DFT results

Crystal & Symmetry & Case & Method & Result \\
\hline
Cu2AlGaS4 & I-4 & -3% biaxial strain in the (001) plane, other dimensions held & PET-OMAD-S (machine-learned potential) & energy relative to the unstrained structure 20.21 meV atom⁻¹; avg. in-plane stress (+ = tension) -6.388 GPa \\
SSe$_3$TiW & P3m1 & (0001) plane strained biaxially by +1% & PBE+D3(BJ) & strain component in the direction normal to (0001) -0.360 % \\
MgMnN$_3$Zn & Cc & NM calculation & PBE & a-axis length 9.694 Å; lattice parameter b 5.608 Å; lattice parameter c 5.155 Å; ρ 4.424 g/cc; average distance from each atom to its closest neighbor 1.855 Å \\
ordered Hf$_{0.75}$Zr$_{0.25}$S$_2$ & P$\bar{4}$m2 & - & HSE06 & calculated lowest direct bandgap 1.564 eV \\